Simulation summary

compound, space group, method, remark, compression modulus [GPa]
ordered KMgSb₀.₇₅As₀.₂₅, "I4mm, no. 107", DFT (PBEsol), -, 25
ordered W₀.₅Mo₀.₅Si₂, "C2/m, no. 12", SevenNet-0 (machine-learned potential), -, 213
Y₄AsPSe₃, "P6̄m2, no. 187", DFT (PBEsol), -, 60
TiVO4, Pc, MACE-MPA-0 (machine-learned potential), -, 156
Hf₃VO₈, "Cm, no. 8", SevenNet-0 (machine-learned potential), -, 148
ordered Zr₀.₅Ti₀.₅GeSi, "F222, no. 22", PET-OMat-S (machine-learned potential), -, 116
Ta2Mo3, Fmmm, DFT (PBE), -, 232
Ti₃Sn₂Sb₂, "C2/m, no. 12", SevenNet-l3i5 (machine-learned potential), -, 65
BaSrSnTiO₆, "Pmm2, no. 25", DFT (PBE), -, 127
ordered NbW₀.₅Mo₀.₅, "Cmmm, no. 65", DFT (PBEsol), -, 242
InGaAl2Sb4, P222, MACE-MPA-0 (machine-learned potential), doubtful: the cell is unstable against strain in DFT, 48
Fe₃NiB₄, "Pm, no. 6", SevenNet-0 (machine-learned potential), -, 252
Sn3Si4Ge, Cm, PET-MAD-S 1.6 (machine-learned potential), -, 60
ZrAsPS₆, "Pm, no. 6", PET-OMAD-S (machine-learned potential), -, 18
ordered Cd₀.₄Zn₀.₆S₀.₆Se₀.₄, "R3m, no. 160", DFT (PBEsol), -, 65
Nb2OC, Imm2, DFT (PBEsol), -, 291
WSiC₂, "P6₃mc, no. 186", DFT (PBE), -, 220
ordered Mg₀.₂₅Cd₀.₅Zn₀.₂₅Te₀.₇₅Se₀.₂₅, "P1, no. 1", DFT (PBEsol), -, 44
MgZn3Si4O12, C2, rigid-ion Morse (force field), -, 87
HfTi₂VO₈, "P1̄, no. 2", SevenNet-l3i5 (machine-learned potential), -, 216
Hf₄CN₃, "Pm3̄m, no. 221", PET-OMAD-S (machine-learned potential), -, 260
ordered Mg₀.₅Zn₀.₅Se, "P3m1, no. 156", PET-MAD-S 1.6 (machine-learned potential), -, 53
Al4TeSSe2, P3m1, MACE-MPA-0+D3(BJ) (machine-learned potential), -, 28
Co₂PdPt₃Ni₂, "Amm2, no. 38", EAM (force field), -, 216